Simulation summary

Na2TlAs (P21/m)
functional: r²SCAN+D4
formation energy per atom: -0.40 eV per atom

CuSiAsS (R3m, #160)
functional: r²SCAN+SOC
remark: doubtful: it includes the strain energy of another functional's geometry
formation energy per atom: -0.37 eV per atom

Ba3RuFe2O9 (P-3m1)
functional: hybrid DFT (HSE06)
remark: doubtful: it includes the strain energy of another functional's geometry
formation energy per atom: -2.00 eV per atom

TaMo3CN (Imm2)
functional: MACE-MPA-0 (machine-learned potential)
formation energy per atom: -0.26 eV per atom

NbRuSi (P-62m, #189)
functional: optB88-vdW
remark: doubtful: it includes the strain energy of another functional's geometry
formation energy per atom: -0.56 eV per atom

Li3PTe4 (Pmn21, #31)
functional: SOGGA
formation energy per atom: -0.39 eV per atom

BaAs2P (C2/m, #12)
functional: hybrid DFT (HSE06)
formation energy per atom: -0.75 eV per atom

Cu8GaAl2 (P-1, #2)
functional: PET-MAD-S 1.6 (machine-learned potential)
formation energy per atom: -0.14 eV per atom

HoPtSi (Pnma)
functional: DFT (PBEsol)
formation energy per atom: -1.20 eV per atom

Rb4Au2O (C2/m, #12)
functional: SevenNet-l3i5 (machine-learned potential)
formation energy per atom: -0.60 eV per atom

IrIn3 (Pnma, #62)
functional: DFT (PBEsol)
formation energy per atom: -0.18 eV per atom

ordered MnPt5As0.5P0.5 (I4/mmm, #139)
functional: hybrid DFT (HSE06)
remark: doubtful: it includes the strain energy of another functional's geometry
formation energy per atom: -0.61 eV per atom